Simulation summary

1. an O vacancy near the interface of amorphous La2O3 on amorphous SiO2, 6.0 Å into the amorphous SiO2 from interface 1, at a site bonded to 2 Si: HISS (remark: one site in one model; shallow levels aren't counted) stable defect charge at E_F − E_V = 0, with E_V that of a-La2O3 2 e, stable charge q with the Fermi energy at the amorphous La2O3 conduction-band edge 0.00 e